{"compound": "ordered Ge0.5Si0.5O2", "space_group": "P3_121", "method": "r2SCAN", "remark": "signs depend on the cell's orientation", "piezoelectric stress coefficient (e11) [C/m²]": 0.22, "piezoelectric stress coefficient (e14) [C/m²]": 0.12}
{"compound": "SrSbAsO6", "space_group": "P312", "method": "r2SCAN", "remark": "signs depend on the cell's orientation", "piezoelectric stress coefficient (e14) [C/m²]": -0.04, "piezoelectric stress coefficient (e22) [C/m²]": 0.23}
{"compound": "diindium trisulfide", "space_group": "Cc", "method": "r²SCAN+rVV10 and r²SCAN", "remark": "signs depend on the cell's orientation", "piezoelectric stress coefficient (e31) [C/m²]": -0.04, "piezoelectric stress coefficient (e32) [C/m²]": -0.10, "piezoelectric stress coefficient (e33) [C/m²]": 0.28, "piezoelectric stress coefficient (e35) [C/m²]": 0.04}
{"compound": "Hg2SnSe4", "space_group": "I-4", "method": "r²SCAN+rVV10 and r²SCAN", "remark": "signs depend on the cell's orientation", "piezoelectric stress coefficient (e14) [C/m²]": 0.40, "piezoelectric stress coefficient (e15) [C/m²]": 0.00, "piezoelectric stress coefficient (e31) [C/m²]": -0.04, "piezoelectric stress coefficient (e36) [C/m²]": 0.42}
{"compound": "MgV2O2F6", "space_group": "P1", "method": "r²SCAN+U and HSE06", "remark": "signs depend on the cell's orientation", "piezoelectric stress coefficient (e21) [C/m²]": 0.15, "piezoelectric stress coefficient (e22) [C/m²]": 0.12, "piezoelectric stress coefficient (e23) [C/m²]": 0.00, "piezoelectric stress coefficient (e24) [C/m²]": 0.00, "piezoelectric stress coefficient (e25) [C/m²]": -0.20, "piezoelectric stress coefficient (e26) [C/m²]": -0.62}
{"compound": "BaSiB2Se6", "space_group": "P1", "method": "r2SCAN", "remark": "signs depend on the cell's orientation", "piezoelectric stress coefficient (e31) [C/m²]": -0.01, "piezoelectric stress coefficient (e32) [C/m²]": 0.07, "piezoelectric stress coefficient (e33) [C/m²]": 0.51, "piezoelectric stress coefficient (e34) [C/m²]": 0.02, "piezoelectric stress coefficient (e35) [C/m²]": 0.19, "piezoelectric stress coefficient (e36) [C/m²]": 0.14}
{"compound": "AgScTe2", "space_group": "R3m", "method": "r²SCAN+rVV10 and r²SCAN", "remark": "signs depend on the cell's orientation", "piezoelectric stress coefficient (e15) [C/m²]": 0.13, "piezoelectric stress coefficient (e22) [C/m²]": -0.21, "piezoelectric stress coefficient (e31) [C/m²]": 0.17, "piezoelectric stress coefficient (e33) [C/m²]": -0.15}
{"compound": "K2NdP5O15", "space_group": "Cc", "method": "r2SCAN", "remark": "signs depend on the cell's orientation", "piezoelectric stress coefficient (e31) [C/m²]": -0.04, "piezoelectric stress coefficient (e32) [C/m²]": 0.11, "piezoelectric stress coefficient (e33) [C/m²]": 0.06, "piezoelectric stress coefficient (e35) [C/m²]": 0.04}
{"compound": "AsS5F", "space_group": "P1", "method": "r²SCAN+rVV10 and r²SCAN", "remark": "signs depend on the cell's orientation", "piezoelectric stress coefficient (e11) [C/m²]": 0.32, "piezoelectric stress coefficient (e12) [C/m²]": -0.02, "piezoelectric stress coefficient (e13) [C/m²]": -0.03, "piezoelectric stress coefficient (e14) [C/m²]": 0.02, "piezoelectric stress coefficient (e15) [C/m²]": -0.04, "piezoelectric stress coefficient (e16) [C/m²]": -0.02}
{"compound": "Mg2Sn3O8", "space_group": "P6_3mc", "method": "r2SCAN", "remark": "signs depend on the cell's orientation", "piezoelectric stress coefficient (e15) [C/m²]": -0.05, "piezoelectric stress coefficient (e31) [C/m²]": 0.10, "piezoelectric stress coefficient (e33) [C/m²]": -0.60}
{"compound": "ScCrV2O6", "space_group": "P1", "method": "r²SCAN+U and HSE06", "remark": "signs depend on the cell's orientation", "piezoelectric stress coefficient (e11) [C/m²]": -0.48, "piezoelectric stress coefficient (e12) [C/m²]": 0.41, "piezoelectric stress coefficient (e13) [C/m²]": 0.11, "piezoelectric stress coefficient (e14) [C/m²]": 0.39, "piezoelectric stress coefficient (e15) [C/m²]": 0.37, "piezoelectric stress coefficient (e16) [C/m²]": 0.29}
{"compound": "Zn2InTaN4", "space_group": "Pmn21", "method": "r2SCAN", "remark": "signs depend on the cell's orientation", "piezoelectric stress coefficient (e15) [C/m²]": -0.17, "piezoelectric stress coefficient (e24) [C/m²]": -0.30, "piezoelectric stress coefficient (e31) [C/m²]": -0.33, "piezoelectric stress coefficient (e32) [C/m²]": -0.33, "piezoelectric stress coefficient (e33) [C/m²]": 0.84}
{"compound": "Cd2ZnSe3", "space_group": "Imm2", "method": "r²SCAN+rVV10 and r²SCAN", "remark": "signs depend on the cell's orientation", "piezoelectric stress coefficient (e15) [C/m²]": 0.18, "piezoelectric stress coefficient (e24) [C/m²]": -0.19, "piezoelectric stress coefficient (e31) [C/m²]": 0.16, "piezoelectric stress coefficient (e32) [C/m²]": -0.17, "piezoelectric stress coefficient (e33) [C/m²]": 0.02}
{"compound": "SrBi5O9", "space_group": "P1", "method": "r²SCAN+rVV10 and HSE06", "remark": "signs depend on the cell's orientation", "piezoelectric stress coefficient (e21) [C/m²]": -0.42, "piezoelectric stress coefficient (e22) [C/m²]": 0.55, "piezoelectric stress coefficient (e23) [C/m²]": -0.06, "piezoelectric stress coefficient (e24) [C/m²]": 0.54, "piezoelectric stress coefficient (e25) [C/m²]": -0.02, "piezoelectric stress coefficient (e26) [C/m²]": 0.08}
{"compound": "AgZn2AlTe4", "space_group": "I-42m", "method": "r²SCAN+rVV10 and r²SCAN", "remark": "signs depend on the cell's orientation", "piezoelectric stress coefficient (e14) [C/m²]": -0.02, "piezoelectric stress coefficient (e36) [C/m²]": 0.04}
{"compound": "CdZnGe2P4", "space_group": "I-4", "method": "r2SCAN", "remark": "signs depend on the cell's orientation", "piezoelectric stress coefficient (e14) [C/m²]": 0.03, "piezoelectric stress coefficient (e15) [C/m²]": 0.00, "piezoelectric stress coefficient (e31) [C/m²]": -0.01, "piezoelectric stress coefficient (e36) [C/m²]": -0.09}
{"compound": "Sr3CaHf4O12", "space_group": "Pm", "method": "r2SCAN", "remark": "signs depend on the cell's orientation", "piezoelectric stress coefficient (e31) [C/m²]": -0.14, "piezoelectric stress coefficient (e32) [C/m²]": 0.25, "piezoelectric stress coefficient (e33) [C/m²]": -0.14, "piezoelectric stress coefficient (e35) [C/m²]": -0.16}
{"compound": "trithallium phosphate", "space_group": "P6_3", "method": "r2SCAN", "remark": "signs depend on the cell's orientation", "piezoelectric stress coefficient (e14) [C/m²]": -0.01, "piezoelectric stress coefficient (e15) [C/m²]": 0.02, "piezoelectric stress coefficient (e31) [C/m²]": -0.16, "piezoelectric stress coefficient (e33) [C/m²]": -0.38}
{"compound": "BaHfGe2O7", "space_group": "C2", "method": "r2SCAN", "remark": "signs depend on the cell's orientation", "piezoelectric stress coefficient (e14) [C/m²]": -0.01, "piezoelectric stress coefficient (e16) [C/m²]": 0.50, "piezoelectric stress coefficient (e21) [C/m²]": -0.19, "piezoelectric stress coefficient (e22) [C/m²]": -0.42, "piezoelectric stress coefficient (e23) [C/m²]": -0.35, "piezoelectric stress coefficient (e25) [C/m²]": 0.02}
{"compound": "MgAl2Te2Se2", "space_group": "P1", "method": "r²SCAN+rVV10 and r²SCAN", "remark": "signs depend on the cell's orientation", "piezoelectric stress coefficient (e31) [C/m²]": -0.03, "piezoelectric stress coefficient (e32) [C/m²]": 0.02, "piezoelectric stress coefficient (e33) [C/m²]": -0.01, "piezoelectric stress coefficient (e34) [C/m²]": 0.04, "piezoelectric stress coefficient (e35) [C/m²]": 0.02, "piezoelectric stress coefficient (e36) [C/m²]": -0.16}
{"compound": "Hf3O3N2", "space_group": "Cm", "method": "r2SCAN", "remark": "signs depend on the cell's orientation", "piezoelectric stress coefficient (e31) [C/m²]": 0.01, "piezoelectric stress coefficient (e32) [C/m²]": -0.09, "piezoelectric stress coefficient (e33) [C/m²]": -0.30, "piezoelectric stress coefficient (e35) [C/m²]": -0.07}
{"compound": "CuCo4GaS8", "space_group": "F-43m", "method": "r2SCAN", "remark": "signs depend on the cell's orientation", "piezoelectric stress coefficient (e14) [C/m²]": 0.08}
{"compound": "Ca2MgP2", "space_group": "Cmc2_1", "method": "r2SCAN", "remark": "signs depend on the cell's orientation", "piezoelectric stress coefficient (e15) [C/m²]": 0.04, "piezoelectric stress coefficient (e24) [C/m²]": -0.22, "piezoelectric stress coefficient (e31) [C/m²]": 0.17, "piezoelectric stress coefficient (e32) [C/m²]": -0.32, "piezoelectric stress coefficient (e33) [C/m²]": 0.39}
{"compound": "Sr3LaMn2W2O12", "space_group": "P1", "method": "r²SCAN+U and HSE06", "remark": "signs depend on the cell's orientation", "piezoelectric stress coefficient (e21) [C/m²]": -0.21, "piezoelectric stress coefficient (e22) [C/m²]": -0.18, "piezoelectric stress coefficient (e23) [C/m²]": -0.17, "piezoelectric stress coefficient (e24) [C/m²]": 0.14, "piezoelectric stress coefficient (e25) [C/m²]": 0.02, "piezoelectric stress coefficient (e26) [C/m²]": 0.05}
{"compound": "GaGeMoO6", "space_group": "P4_2nm", "method": "r²SCAN+U and HSE06", "remark": "signs depend on the cell's orientation", "piezoelectric stress coefficient (e15) [C/m²]": 0.15, "piezoelectric stress coefficient (e31) [C/m²]": 0.08, "piezoelectric stress coefficient (e33) [C/m²]": -0.41}
{"compound": "Ba3MgMo2O9", "space_group": "C2", "method": "r²SCAN+U and HSE06", "remark": "signs depend on the cell's orientation", "piezoelectric stress coefficient (e14) [C/m²]": 0.18, "piezoelectric stress coefficient (e16) [C/m²]": -0.10, "piezoelectric stress coefficient (e21) [C/m²]": -0.58, "piezoelectric stress coefficient (e22) [C/m²]": -0.18, "piezoelectric stress coefficient (e23) [C/m²]": -1.04, "piezoelectric stress coefficient (e25) [C/m²]": 0.28}
{"compound": "ordered Hg0.25Zn0.75Se", "space_group": "Pmn2_1", "method": "r²SCAN+rVV10 and r²SCAN", "remark": "signs depend on the cell's orientation", "piezoelectric stress coefficient (e15) [C/m²]": -0.12, "piezoelectric stress coefficient (e24) [C/m²]": -0.12, "piezoelectric stress coefficient (e31) [C/m²]": -0.16, "piezoelectric stress coefficient (e32) [C/m²]": -0.16, "piezoelectric stress coefficient (e33) [C/m²]": 0.16}
{"compound": "ordered ZnTe0.5Se0.5", "space_group": "I-42d", "method": "r²SCAN+rVV10 and r²SCAN", "remark": "signs depend on the cell's orientation", "piezoelectric stress coefficient (e14) [C/m²]": 0.02, "piezoelectric stress coefficient (e36) [C/m²]": 0.02}
{"compound": "La5Y3O12", "space_group": "I212121", "method": "r2SCAN", "remark": "signs depend on the cell's orientation", "piezoelectric stress coefficient (e14) [C/m²]": -0.02, "piezoelectric stress coefficient (e25) [C/m²]": -0.02, "piezoelectric stress coefficient (e36) [C/m²]": -0.06}
{"compound": "Gd3Lu5O12", "space_group": "P1", "method": "r²SCAN and HSE06", "remark": "signs depend on the cell's orientation", "piezoelectric stress coefficient (e31) [C/m²]": 0.02, "piezoelectric stress coefficient (e32) [C/m²]": 0.01, "piezoelectric stress coefficient (e33) [C/m²]": 0.04, "piezoelectric stress coefficient (e34) [C/m²]": 0.04, "piezoelectric stress coefficient (e35) [C/m²]": 0.02, "piezoelectric stress coefficient (e36) [C/m²]": 0.01}
{"compound": "Ag2MgTiS4", "space_group": "I-4", "method": "r2SCAN", "remark": "signs depend on the cell's orientation", "piezoelectric stress coefficient (e14) [C/m²]": 0.28, "piezoelectric stress coefficient (e15) [C/m²]": -0.05, "piezoelectric stress coefficient (e31) [C/m²]": -0.03, "piezoelectric stress coefficient (e36) [C/m²]": 0.20}
{"compound": "CaHfSi2O7", "space_group": "C2", "method": "r2SCAN", "remark": "signs depend on the cell's orientation", "piezoelectric stress coefficient (e34) [C/m²]": -0.94, "piezoelectric stress coefficient (e36) [C/m²]": -0.11}